DFT results

| Formula | Case | Theory | Ti 3d weight in the excess-electron MO of the relaxed anion [%] | Cl 3p weight in the excess-electron MO of the relaxed anion [%] | Excess-electron orbital weight outside the occupied free-atom shells (relaxed anion) [%] | rms radius of the anion orbital holding the extra electron after geometry relaxation [Å] |
|---|---|---|---|---|---|---|
| gaseous TiCl3(hmds) | name: (bis(trimethylsilyl)amido)trichlorotitanium | ωB97M-V//ωB97X-D3(BJ) | 78 | 12 | 7 | 1.3 |